With MACE-MPA-0 (machine-learned potential), we obtain for a two-dimensional structure of WTe2 an average two-dimensional elastic modulus E2D of 98.34 N/m.
Calculations on AlB3N2P2 [P3m1] with PBEsol+D3(BJ) yield a DOS near EF (about ±0.2 eV) of 0.226 states/eV per atom.
With PBEsol, we obtain for YGa2Al3N6 [Cm] an orientationally averaged effective hole mass (harmonic average) of 1.481 mₑ.
Calculations on Cr2OSI2 [Pmm2] with r²SCAN+rVV10 yield a crystal density of 4.842 g/cm3, an avg. NN distance rNN of 2.367 angstrom, a unit-cell parameter a of 3.557 angstrom, a lattice constant b of 4.418 angstrom, a cell length c of 8.857 angstrom and an average I-site bond length (2 nearest neighbors) of 2.693 angstrom.